{"formula": "a-SiO₂ surface with an areal OH density of 4.1 × 10¹⁴ cm⁻²", "case": "reaction O-H* + O-La(OH)2* → (O)2La(OH)* + H2O (condensation; following O-H* + LaCp3 → O-La(C5H5)2* + CpH and then O-La(C5H5)2* + H2O → O-La(C5H5)(OH)* + CpH and then O-La(C5H5)(OH)* + H2O → O-La(OH)2* + CpH; the grafted La is bonded to two O and three OH of the surface), 1.45 nm² cell", "xc": "HSE06-D3(BJ)//r2SCAN+rVV10", "remark": "one patch of a glass that a learned potential made; other bonds change too", "calculated thin-slab E_g at the TS including surface states [eV]": 6.81, "calculated E_LUMO − E_HOMO of the thin slab after the step (surface states counted, any volatile product removed) [eV]": 6.39, "highest occupied level of the slab relative to the vacuum level after the reaction and removal of any gaseous product [eV]": -7.92, "vacuum-aligned lowest empty level of the slab after reaction and purge of any gaseous product [eV]": -1.53}
{"formula": "Ge(110) surface with each topmost Ge atom bonded to one H atom", "case": "etch step F2(g) → F (on the site's neighbour Ge) + F (on the site's own Ge), with the surface's Ge-Ge (the named bond) parted (the first reaction of F2 near the Ge-Ge chain bond of (*Ge)(*GeH)2GeF), 1.36 nm² cell", "xc": "HSE06-D3(BJ)//r2SCAN+rVV10", "remark": "its k-points omit Γ, so the gap may be too wide", "calculated electronic band gap of the thin slab prior to the step, with surface states included [eV]": 2.47, "vacuum-referenced highest occupied eigenvalue of the slab prior to the step [eV]": -5.35, "slab LUMO energy vs. vacuum before the reaction step [eV]": -2.88, "calculated HOMO–LUMO gap of the thin slab with the reaction products adsorbed, including surface states [eV]": 2.41}
{"formula": "AlN(101̄0) with each surface Al terminated by one F and each surface N by one H", "case": "etch step *Al + *NH2 + HBr(g) → *Al-Br + NH3(g) (HBr turning NH2 into NH3; once the site has reacted with 1 HBr), 0.93 nm² cell", "xc": "r2SCAN+rVV10", "remark": "the reference surface relaxed to a lower form", "calculated electronic band gap of the thin slab prior to the step, with surface states included [eV]": 4.79}
{"formula": "Si(110) surface with each topmost Si atom bonded to one F atom", "case": "etch step H(g) → H (on the site's own Si), with the surface's Si-Si parted (the first reaction of H• near the Si-Si back bond of (*Si)(*SiF)SiF2; once the site has reacted with 1 F2), 1.25 nm² cell", "xc": "HSE06-D3(BJ)//r2SCAN+rVV10", "remark": "its k-points omit Γ, so the gap may be too wide", "calculated electronic band gap of the thin slab prior to the step, with surface states included [eV]": 2.45, "vacuum-referenced highest occupied eigenvalue of the slab prior to the step [eV]": -7.45, "slab LUMO energy vs. vacuum before the reaction step [eV]": -4.99, "calculated HOMO–LUMO gap of the thin slab with the reaction products adsorbed, including surface states [eV]": 1.40}
{"formula": "adsorbate-free GaAs(110)", "case": "etch step *GaCl2 + Cl2(g) → *GaCl2-Cl + Cl (on 1 As), where Cl is shared with Ga (Cl2 splitting its Cl-Cl bond; once the site has reacted with 2 Cl2), 1.35 nm² cell", "xc": "HSE06-D3(BJ)//r2SCAN+rVV10", "remark": "its k-points omit Γ, so the gap may be too wide", "calculated electronic band gap of the thin slab prior to the step, with surface states included [eV]": 2.07, "vacuum-referenced highest occupied eigenvalue of the slab prior to the step [eV]": -6.38, "slab LUMO energy vs. vacuum before the reaction step [eV]": -4.31, "calculated HOMO–LUMO gap of the thin slab with the reaction products adsorbed, including surface states [eV]": 2.13}
{"formula": "(0001) surface of β-Si₃N₄ covered with NH₂ (6.0 nm⁻²) and NH (6.0 nm⁻²)", "case": "reaction N-SiHCl2* + H → N-SiCl2* + H2 (hydrogen abstraction by a radical; following N-H* + SiHCl3 → N-SiHCl2* + HCl; the grafted Si is bonded to one NH of the surface), 1.50 nm² cell", "xc": "r2SCAN+rVV10", "calculated thin-slab band gap with surface states for the starting surface [eV]": 4.03, "calculated E_LUMO − E_HOMO of the thin slab after the step (surface states counted, any volatile product removed) [eV]": 1.87}
{"formula": "hydroxylated α-Al₂O₃(0001) surface bearing 15.3 bridging OH per nm²", "case": "reaction O-H* + O-Zr(OH)3* → (O)2Zr(OH)2* + H2O (condensation; following O-H* + ZrCl4 → O-ZrCl3* + HCl and then O-ZrCl3* + H2O → O-ZrCl2(OH)* + HCl and then O-ZrCl2(OH)* + H2O → O-ZrCl(OH)2* + HCl and then O-ZrCl(OH)2* + H2O → O-Zr(OH)3* + HCl; the grafted Zr is bonded to one O and two OH of the surface), 1.37 nm² cell", "xc": "HSE06-D3(BJ)//r2SCAN+rVV10", "calculated thin-slab band gap with surface states for the starting surface [eV]": 5.78, "position of the slab's highest filled level on the vacuum scale prior to the reaction step [eV]": -6.69, "energy of the slab's lowest unoccupied state relative to the vacuum level before reaction [eV]": -0.91, "calculated thin-slab E_g at the TS including surface states [eV]": 5.85, "calculated E_LUMO − E_HOMO of the thin slab after the step (surface states counted, any volatile product removed) [eV]": 5.83, "highest occupied level of the slab relative to the vacuum level after the reaction and removal of any gaseous product [eV]": -6.82}
{"formula": "H-saturated Si(001)-(2×1) surface", "case": "neutral In atom on Si's site, 2.36 nm² cell", "xc": "HSE06-D3(BJ)//r2SCAN+rVV10", "remark": "its electronic state is in doubt; its k-points omit Γ, so the gap may be too wide", "calculated gap of the thin slab with its surface states (with In in the third atomic layer (between the dimer rows)) [eV]": 0.39, "highest occupied level of the slab (with In in the third atomic layer (between the dimer rows), relative to vacuum) [eV]": -5.30, "lowest unoccupied level of the slab (with In in the third atomic layer (between the dimer rows), relative to vacuum) [eV]": -4.90, "calculated gap of the thin slab with its surface states (with In in the third atomic layer (under a dimer row)) [eV]": 0.45, "highest occupied level of the slab (with In in the third atomic layer (under a dimer row), relative to vacuum) [eV]": -5.32, "lowest unoccupied level of the slab (with In in the third atomic layer (under a dimer row), relative to vacuum) [eV]": -4.87}
{"formula": "hydrogen-terminated 4H-SiC(0001̄) with one C-H bond per top-layer C atom", "case": "etch step (*Si)3CH + HF(g) + H2O(g) → (*Si)3CF + H2(g) + H2O(g) (HF replacing H, with H2O as the proton's relay), 0.98 nm² cell", "xc": "r2SCAN+rVV10", "remark": "on the hexagonally stacked one of this polytype's two terraces", "calculated electronic band gap of the thin slab prior to the step, with surface states included [eV]": 2.93, "calculated post-step slab gap (thin slab, incl. surface states, free of gaseous products) [eV]": 2.86}
{"formula": "clean (110) surface of GaP", "case": "reaction Ga(C2H5)3(g) → Ga(C2H5)2* + C2H5* (dissociative adsorption; Ga(C2H5)2 goes to the P atom and C2H5 to the Ga atom) at two bonded surface atoms (bare Ga and bare P), 1.25 nm² cell", "xc": "HSE06-D3(BJ)//r2SCAN+rVV10", "remark": "its k-points omit Γ, so the gap may be too wide", "calculated thin-slab band gap with surface states for the starting surface [eV]": 2.34, "position of the slab's highest filled level on the vacuum scale prior to the reaction step [eV]": -6.03, "energy of the slab's lowest unoccupied state relative to the vacuum level before reaction [eV]": -3.69, "calculated HOMO–LUMO gap of the thin slab with adsorbed reaction products (including surface states) [eV]": 2.37}
{"formula": "Si₀.₅Ge₀.₅(100)-(2×1):H (one H per dimer atom)", "case": "etch step H2O2(g) → H2O (near the surface, with no covalent bond to it) + O (on the site's neighbour Ge and a further Ge), with the surface's Ge-Ge parted (the first reaction of H2O2 near the Si-Ge back bond of (*Ge)(*GeH)(*Si)SiH), near the site: one Ge that starts bonded to Si at 2.40, Ge at 2.43, Ge at 2.45 and Ge at 2.45 Å, 1.22 nm² cell", "xc": "HSE06-D3(BJ)//r2SCAN+rVV10", "remark": "a structure isn't fully relaxed; its electronic state is in doubt; its k-points omit Γ, so the gap may be too wide; one random arrangement of the alloy", "calculated HOMO–LUMO gap of the thin slab with the reaction products adsorbed, including surface states [eV]": 0.40}